| formula | system | method | remark | (+2/+1) charge transition level above the VBM of amorphous Hf0.5Zr0.5O2 [eV] |
|---|---|---|---|---|
| O vacancy in the vicinity of the a-SiO2/a-Hf0.5Zr0.5O2 interface | 2-coordinated site (all Si) in amorphous SiO2, 3.1 Å away from interface 1 | TASK | one site in one model; a metastable level in HSE06; a nearby site is lower; a lower state of another sort isn't counted; not converged with the cell's size; the same calculation in HSE06 missed its lab check | 2.66 |